gallium(III) nitride, Zn–vacancy defect pair (ZnGa–VN), net spin 1 μB at charge +1 and 0 μB at charge 0
functional: r²SCAN
remark: one charge is never the lowest (negative U); from an extrapolated curve; such barriers missed their lab check, and real ones can be far lower
Marcus barrier height for electron trapping at the defect with charge +1: 0.49 eV
Marcus-theory energy barrier to hole capture, initial charge 0: 0.07 eV

zinc-blende GaP [F-43m], As on Ga's site, net spin 0 μB at charge +2 and 1 μB at charge +1
functional: HISS
remark: the same atoms are lower as another defect; such barriers missed their lab check, and real ones can be far lower
Marcus barrier height for electron trapping at the defect with charge +2: 1.39 eV
classical activation energy for hole capture at charge +1, from the CC diagram: 0.72 eV
Marcus-theory energy barrier to hole capture, initial charge +1: 0.56 eV

quartz (silicon dioxide) [P3_221], C–H defect pair (C_Si–H_i), net spin 0 μB at charge +1 and 1 μB at charge 0, in a metastable form at charge 0
functional: r²SCAN
remark: one charge is never the lowest (negative U); one vibration describes it poorly; such barriers missed their lab check, and real ones can be far lower
Marcus barrier height for electron trapping at the defect with charge +1: 0.00 eV
classical activation energy for hole capture at charge 0, from the CC diagram: 0.54 eV
Marcus-theory energy barrier to hole capture, initial charge 0: 0.40 eV

β-gallia [C2/m], N–vacancy defect pair (NO–VGa), on the Ga site with 4 O neighbours at a mean 1.84 Å and the O site with 3 Ga neighbours at a mean 1.87 Å, net spin 0 μB at charge +2 and 1 μB at charge +1
functional: HISS
remark: one charge is never the lowest (negative U); the same atoms are lower as another defect; it has rearranged away from the named sites; such barriers missed their lab check, and real ones can be far lower
Marcus barrier height for electron trapping at the defect with charge +2: 0.02 eV

diamond (carbon), B–vacancy defect pair (BC–VC), net spin 2 μB at charge -1 and 1 μB at charge -2
functional: HISS
remark: the pair isn't bound at some charges; such barriers missed their lab check, and real ones can be far lower
Marcus barrier height for electron trapping at the defect with charge -1: 1.22 eV

aluminium nitride, Re atom occupying an Al lattice site (ReAl), net spin 5 μB at charge -1 and 4 μB at charge -2, in a metastable form at charge -2
functional: HISS
remark: the carrier changes its orbital on the way; such barriers missed their lab check, and real ones can be far lower
Marcus barrier height for electron trapping at the defect with charge -1: 0.00 eV

c-indium sesquioxide, Au atom occupying an In lattice site (AuIn), on the In site with 6 O neighbours at a mean 2.19 Å, net spin 1 μB at charge +1 and 0 μB at charge 0, in a metastable form at charge +1
functional: r²SCAN
remark: one charge is never the lowest (negative U); such barriers missed their lab check, and real ones can be far lower
Marcus barrier height for electron trapping at the defect with charge +1: 0.01 eV

hexagonal La2O3 [P-3m1], Bi on La's site, net spin 0 μB at charge 0 and 1 μB at charge -1, in a metastable form at charge 0
functional: HSE06
remark: one charge is never the lowest (negative U); the host also self-traps holes; from an extrapolated curve; such barriers missed their lab check, and real ones can be far lower
Marcus-theory energy barrier to hole capture, initial charge -1: 1.07 eV